Simulation summary

Formula & Symmetry & Functional & Remark & Magnetization M [Bohr magnetons per atom] & lab value \\
\hline
kesterite Cu2ZnSiS4 & I-4 & HSE06+D3 & - & 0.00 & - \\
TiZr3Pb4O12 & Pm, #6 & r2SCANh & - & 0.00 & - \\
SiTeS & P21/c, #14 & HSE06+D3 & - & 0.00 & - \\
Ba2SrMoO6 & P21/c & r2SCANh & - & 0.00 & - \\
elpasolite NaCs2SbCl6 & - & r2SCAN+rVV10 & - & 0.00 & - \\
Ga3Cu7Li2 & I4/mmm, #139 & DFT (r2SCAN) & - & 0.00 & - \\
Ga6MnMg2 & R-3m, #166 & DFT (r2SCAN) & - & 0.00 & - \\
Nb4HfBa3O15 & P4bm, #100 & r2SCANh & - & 0.00 & - \\
ZnNd4Te3 & Pm-3m, #221 & r2SCAN+rVV10 & 4f moments left out & 0.00 & - \\
PtAg4 & R-3m & DFT (r2SCAN) & - & 0.00 & - \\
half-Heusler PtHoSb & - & DFT (r2SCAN) & 4f moments left out & 0.00 & - \\
ε-Ti2N & - & DFT (r2SCAN) & - & 0.00 & - \\
GaTa3N & Cmcm, #63 & DFT (r2SCAN) & - & 0.00 & - \\
diamond cubic Si & - & HSE06+D3 & - & 0.00 & - \\
MgTa2O6 & Pnma & hybrid DFT (HSE06) & - & 0.00 & - \\
Be3ZnTe4 & P-43m, #215 & hybrid DFT (HSE06) & - & 0.00 & - \\
Ni3Y & R-3m, #166 & DFT (r2SCAN) & - & 0.17 & saturation moment per atom = 0.03 μB (magnetic measurement) \\
Sc5Li3O8 & P-4m2, #115 & DFT (r2SCAN) & - & 0.00 & - \\
Pd6SnSb & P4/mmm & DFT (r2SCAN) & - & 0.00 & - \\
zircon-type VTmO4 & - & r2SCAN+U & 4f moments left out & 0.00 & - \\
CoBaO2 & P3121, #152 & DFT (r2SCAN) & - & 0.00 & - \\
CuMg14AlO16 & Pmmm & hybrid DFT (HSE06) & - & 0.00 & - \\
Pt3ZnO6 & Cmmm, #65 & hybrid DFT (HSE06) & - & 0.00 & - \\
Re2Nb4N & Fd-3m, #227 & DFT (r2SCAN) & - & 0.00 & - \\
Ga3SrGe & I4mm, #107 & DFT (LDA) & - & 0.00 & - \\
NpCu2Sr2S5 & C2/m, #12 & DFT (r2SCAN) & the magnetic order is undecided & 0.00 & - \\
TlHgBa3 & Cmcm, #63 & r2SCAN+rVV10 & - & 0.00 & - \\
W2LaLiO8 & P-1, #2 & r2SCANh & - & 0.00 & - \\
UNa2Se3 & C2/m, #12 & r2SCAN+rVV10 & the magnetic order is undecided & 0.00 & - \\
B32 InLi & - & DFT (r2SCAN) & - & 0.00 & - \\
SnSc2P & R-3m, #166 & DFT (r2SCAN) & - & 0.00 & - \\
Cr6ZrSi6 & P6/mmm, #191 & DFT (r2SCAN) & - & 0.00 & - \\